First-principles data

| Compound | Case | Theory | Remark | Fundamental frequency in the Morse oscillator model [1/cm] |
|---|---|---|---|---|
| α-cristobalite SiO2(101) with 4.9 single silanols per nm² | band of the O-H stretch of weakly hydrogen-bonded OH bonded to Si (the higher in wavenumber of 2 such; 2 modes per cell) at the reacting site before the step O-H* + SiMe3(OMe) → O-SiMe2(OMe)* + CH4, 1.6 nm² cell | r²SCAN+rVV10 | such values missed their lab check in r2SCAN+rVV10; rough for a hydrogen-bonded group | 3582 |